DFT results

amorphous GeS2, reaction S-S + H2O → S-OH + H-S of one molecule with one S-S bond, at one 2.06 Å bond picked for a low transition state, with the attacked S bonded to 1 S and 1 Ge, and the leaving S to 1 S and 1 Ge at an angle of 106° to the bond, in the product by r²SCAN+rVV10 (remark: a learned potential made the glass) => S–S distance between the attacked center and the leaving atom 2.89 Å, distance between the attacked S and the O of the molecule 1.66 Å, O–H distance (O from the molecule, H the transferred atom) 4.70 Å, leaving S–transferred H separation 1.35 Å